Q: What does hybrid DFT (HSE06) give for Ag replacing Zn (Ag_Zn) in GaZn2LiO4 (I-42m) (1 of 8 replaced)?
A: The net μ_spin per cell is 1 Bohr magnetons and the max. atomic spin moment ms is 0.284 Bohr magnetons.

Q: What does RS-DDH+SOC give for a neutral Se monovacancy (V_Se) (4-fold site) in KHSe3 (P-1) (periodic cell with 30 atoms)?
A: The calculated widest gap in the density of states around EF is 1.777 eV and the calculated occupied-unoccupied gap is 1.777 eV.

Task: estimate the evGW0@r2SCAN result for H replacing O (H_O) (site 3 of 4) in Al2CaO4 (P21/m) (x_H = 12.5%).
Answer: calculated widest gap in the density of states around EF 5.288 eV

Task: estimate the DFT (r2SCAN) result for a neutral Zr monovacancy (V_Zr) in a sheet of ZrBrCl (periodic cell with 36 atoms).
Answer: ionisation energy 4.86 eV

Q: What does HSE06+D3(BJ) give for a 2D sheet of V2PtTe6 (C2/m) (2-layer slab)?
A: The near-Fermi-level density of states (DOS, window half-width ≈ 0.2 eV) is 0.254 states/eV per atom, the spin polarisation in the vicinity of the Fermi level is 9.36 % and the max. atomic spin moment ms is 1.925 Bohr magnetons.

Task: estimate the HSE12s result for Ag replacing vanadium (Ag_V) (12-fold site) in V5Se4 (I4/m) (1 of 15 replaced).
Answer: near-Fermi-level density of states (DOS, window half-width ≈ 0.4 eV) 0.441 states/eV per atom

Task: estimate the DFT (r2SCAN) result for the (100) surface of Hg2As3Br (C2/c) (8.0 Å film).
Answer: ionisation energy 5.43 eV

Q: What does BLYP give for a (010)-oriented slab of InPt5 (~12 Å thick, outermost Pt replaced by Ag)?
A: The near-Fermi-level density of states (DOS, window half-width ≈ 0.2 eV) is 0.529 states/eV per atom.

Task: estimate the MACE-MPA-0 (machine-learned potential) result for VZr5HfSb2 (Amm2).
Answer: bulk modulus B 104 GPa

Task: estimate the DFT (r2SCAN) result for a neutral Ni-on-Cu antisite (next to 12 Cu and 1 Ni) in NiAg2Cu4 (I4mm) (35-atom cell, from the pure elements).
Answer: energy of formation 0.13 eV

Task: estimate the DFT (r2SCAN) result for the (100) surface of TiNi8 (I4/mmm) (3.7 Å film).
Answer: near-Fermi-level density of states (DOS, window half-width ≈ 0.2 eV) 1.097 states/eV per atom, spin polarisation in the vicinity of the Fermi level -62.02 % and max. atomic spin moment ms 0.844 Bohr magnetons

Task: estimate the DFT (LDA) result for ordered In0.2Al0.8As0.4Sb0.6(010) surface (Cm) (4.3 Å thick film).
Answer: ionisation energy 5.38 eV